{"formula": "YSc2InN4", "sg": "P4mm", "case": "+2.25% biaxial strain in the (001) plane", "xc": "MS0", "strain energy [meV atom⁻¹]": 10.30, "average in-plane stress (tensile positive) [GPa]": 7.060}
{"formula": "La₃CuGeSe₇", "sg": "P6₃, No. 173", "xc": "PET-MAD-S 1.6 (machine-learned potential)", "ΔE_f [eV atom⁻¹]": -1.64}